First-principles data

We ran r2SCAN on HSE06 geometries on the complex formed by germanium at the zirconium position and an oxygen vacancy defect in monoclinic ZrO₂ (space group P2₁/c, no. 14) (charge +1, spin 1/2, on the O site with 3 Zr at a mean 2.09 Å, about C1 symmetry, nucleus: Ge with 4 O at 1.82 to 2.09 Å, part of the defect and with the most spin) (remark: this charge is never the stable one; the isotropic part lacks core polarization) and found that its ⁷³Ge Fermi contact hyperfine interaction is -850 MHz and its ⁷³Ge anisotropic hf coupling A_aniso (A∥ = A_iso + 2A_aniso) is -13.8 MHz.